Simulation summary

PBEsol run on Hf6PdSb [Pm-3] finished: enthalpy of formation = -0.32 eV atom⁻¹
r²SCAN run on BaBF5 [Pmn21] finished: enthalpy of formation = -3.65 eV atom⁻¹
HSE06 run on monoclinic SnHfO4 [P2/c] finished: enthalpy of formation = -2.63 eV atom⁻¹
LDA run on hexagonal Al2Sr [P6/mmm] (remark: doubtful: it includes the strain energy of another functional's geometry) finished: enthalpy of formation = -0.24 eV atom⁻¹
r²SCAN run on rhombohedral Sn4MgTe5 [R-3m] finished: enthalpy of formation = -0.39 eV atom⁻¹
PBEsol+D3(BJ) run on La4AsN3 [Pm-3m] (remark: doubtful: it includes the strain energy of another functional's geometry) finished: enthalpy of formation = -1.34 eV atom⁻¹
HSE06 run on tetragonal GaNi2Sc3 [P4/mmm] (remark: doubtful: it includes the strain energy of another functional's geometry) finished: enthalpy of formation = -0.57 eV atom⁻¹
OFR2 run on Ti6Rh8NiPd [I4/mmm] (remark: doubtful: it includes the strain energy of another functional's geometry) finished: enthalpy of formation = -0.67 eV atom⁻¹
r2SCAN+D3(BJ) run on monoclinic strontium pyrotantalate [C2/m] finished: enthalpy of formation = -3.23 eV atom⁻¹
HSE06 run on orthorhombic ordered Si4Sn2.5Ge0.5C [Amm2] (remark: doubtful: it includes the strain energy of another functional's geometry) finished: enthalpy of formation = 0.41 eV atom⁻¹
LDA run on orthorhombic AuZn3Pt4 [Fmm2] (remark: doubtful: it includes the strain energy of another functional's geometry) finished: enthalpy of formation = -0.29 eV atom⁻¹
PET-OMAD-S+D3(BJ) (machine-learned potential) run on tetragonal CdLiAgSiS4 [I-4] finished: enthalpy of formation = -0.80 eV atom⁻¹
PET-MAD-S 1.6 (machine-learned potential) run on orthorhombic GaCu2BSe4 [Ama2] finished: enthalpy of formation = -0.34 eV atom⁻¹
HSE06 run on orthorhombic Al2CuNi2Ti [Amm2] (remark: doubtful: it includes the strain energy of another functional's geometry) finished: enthalpy of formation = -0.41 eV atom⁻¹
PBEsol run on orthorhombic TlHg2CsTe4 [I222] finished: enthalpy of formation = -0.30 eV atom⁻¹
HSE06 run on tetragonal ZnPt4Fe [P4/mmm] (remark: doubtful: it includes the strain energy of another functional's geometry) finished: enthalpy of formation = -0.47 eV atom⁻¹
r²SCAN run on wurtzite-stannite SnHgAg2Se4 finished: enthalpy of formation = -0.29 eV atom⁻¹
PET-MAD-S 1.6+D3(BJ) (machine-learned potential) run on BiSbSeTe2, sheet finished: enthalpy of formation = -0.23 eV atom⁻¹
LDA run on rhombohedral Hf2PSe [R3m] finished: enthalpy of formation = -1.29 eV atom⁻¹
r²SCAN run on orthorhombic RuTa5 [Cmmm] finished: enthalpy of formation = -0.19 eV atom⁻¹
MACE-MPA-0 (machine-learned potential) run on monoclinic Sn8AuAgNi4 [C2/m] finished: enthalpy of formation = -0.19 eV atom⁻¹
r2SCAN+D3(BJ) run on LaH2I [R-3m] finished: enthalpy of formation = -1.22 eV atom⁻¹
r²SCAN run on orthorhombic Bi2Ca4SrO2 [Pmm2] finished: enthalpy of formation = -1.99 eV atom⁻¹
PET-OMat-S (machine-learned potential) run on trigonal SnPd2Se3 [P-3m1] finished: enthalpy of formation = -0.38 eV atom⁻¹